1. a-InGaZnO<sub>4</sub> model prepared by cooling at 3 K/ps, In atom (bonded to 5 O at 2.09 to 2.22 Å), pristine, quenched model 7: r2SCAN with semicore states (remark: such values missed their lab check, which had only other elements; a learned potential made the glass) quadrupole coupling C_Q of ¹¹⁵In 150 MHz
2. amorphous multicomponent oxide with In, Ga and Zn cations in a mole ratio of 10:1:1, In atom (bonded to 6 O; 2.61 Å from the defect) at interstitial H (charge -1; as a hydroxyl; nearest metals Zn at 2.5 Å, In at 2.6 Å, In at 2.6 Å, In at 3.0 Å and In at 3.3 Å): HSE06 on r2SCAN geometries (remark: such values missed their lab check, which had only other elements; a learned potential made the glass; it may ionize in a larger cell; metals trap two of the electrons, and in HSE06 such forms are almost never as stable as charge +1) quadrupole coupling C_Q of ¹¹⁵In -157 MHz
3. In<sub>2</sub>O<sub>3</sub> with an amorphous structure, In atom (bonded to 5 O and 1 H; to 6 O without the defect; 2.10 Å from the defect) at an O vacancy holding two H (charge +2; as one H on metal and a hydroxyl; the missing O was bonded to 4 In; nearest metals In at 2.1 Å, In at 2.5 Å, In at 2.8 Å, In at 2.9 Å and In at 3.5 Å): LAK on r2SCAN geometries (remark: such values missed their lab check, which had only other elements; a learned potential made the glass) quadrupole coupling C_Q of ¹¹⁵In -194 MHz